compound & symmetry & theory & remark & formation energy [eV/atom] \\
\hline
Cd7MgSSe7 & P3m1, No. 156 & optB88-vdW & doubtful: it includes the strain energy of another functional's geometry & -0.70 \\
LaCd2HgSi & I4mm & DFT-r2SCAN & - & -0.40 \\
Pd3W & P6_3/mmc, No. 194 & PET-OMat-S (machine-learned potential) & - & 0.02 \\
NiIrLa & Imma, No. 74 & r2SCAN+rVV10 & - & -0.56 \\
AuK5Cl4 & C2/m, No. 12 & DFT-PBEsol & - & -1.60 \\
CrTiN & P4/nmm, No. 129 & DFT-PBEsol & - & -1.26 \\
NiRh2Ta & P4/mmm, No. 123 & RPA@r2SCAN & - & -0.51 \\
AuRb2Cs2Br3 & Cmmm, No. 65 & WC & - & -1.60 \\
PbHgCu2Se4 & I-42m, No. 121 & DFT-r2SCAN & - & -0.27 \\
ordered In0.4Ga0.6Sb & R3m, No. 160 & OFR2 & doubtful: it includes the strain energy of another functional's geometry & -0.16 \\
Ta2BiInO8 & P-1, No. 2 & N12 & doubtful: it includes the strain energy of another functional's geometry & -2.27 \\
CdBe2Se2Te & Cmc2_1, No. 36 & DFT-r2SCAN & - & -0.72 \\
KSbO2 & C2/c, No. 15 & MACE-MPA-0+D3(BJ) (machine-learned potential) & doubtful: it relaxed to a cell whose proportions differ from the given one's by over 8% & -1.75 \\
Al3RuNb2 & R-3m, No. 166 & DFT-HSE06 & - & -0.55 \\
In2Al2AsSb3 & P-4m2 & TPSS & - & -0.13 \\
CdZnO2 & P-4m2 & DFT-r2SCAN & - & -1.37 \\